Calculated properties

compound, space group, system, method, remark, result, observed
rhombohedral Si2CGe(11-20) slab, R3m, thickness t = 5.2 Å, WC, -, density of states within about 0.2 eV of the Fermi energy 0.323 states/eV per atom, -
CoCuGaAs, Pmn21, "(010) surface, 5.8 Å film", DFT-PBE, -, density of states within about 0.2 eV of the Fermi energy 0.764 states/eV per atom, -
orthorhombic SnZrSe4, Imma, "neutral missing Se atom (next to 2 Sn and 1 Zr), 24-atom simulation cell, with respect to the elemental phases", DFT-PBE, -, defect formation enthalpy ΔH_f 0.48 eV, -
HfW3Al2C2, P3m1, -, DFT (LDA), -, density of states within about 0.4 eV of the Fermi energy 0.428 states/eV per atom, -
ScGaAlN3, Imm2, "(010) surface, 4.3 Å film", MACE-MPA-0 (machine-learned potential), -, surface energy σ 0.89 J m-2, -
WZ AlAs(11-20) slab, -, thickness t = 4.0 Å, HSE06@PBE, -, calculated bandgap 2.75 eV, "bulk AlAs (zincblende, F-43m): band gap = 2.15 eV (298 K)"
monoclinic Sn2Ti3Sb2, C2/m, -, DFT-PBEsol, -, density of states within about 0.2 eV of the Fermi energy 0.857 states/eV per atom, -
LiMnAs, P4/nmm, "neutral Mn vacancy, 24-atom cell", DFT-PBEsol, -, density of states within about 0.4 eV of the Fermi energy 0.292 states/eV per atom; spin polarisation of the electronic states near the Fermi level 31.29 %; total magnetization of the cell 3.085 μ_B; largest single-site spin moment (m_max) 3.349 μ_B, -
In3Al3As2Sb4, P3m1, "neutral Al vacancy (site 2 of 3), 48-atom cell", DFT-HSE06, doubtful, total magnetization of the cell 0.500 μ_B; largest single-site spin moment (m_max) 0.059 μ_B, -
orthorhombic ReW2(0 0 1) slab, Fmmm, thickness t = 19.9 Å, DFT-PBE, doubtful: it includes the strain energy of another functional's geometry, surface energy σ 3.31 J m-2, -
monoclinic ordered ZrS0.5Se1.5, Cm, -, MACE-MPA-0+D3(BJ) (machine-learned potential), -, formation energy -1.43 eV per atom, -
In2GaAl3Sb2As4, Cm, -, mBJ, -, calculated bandgap 1.28 eV, -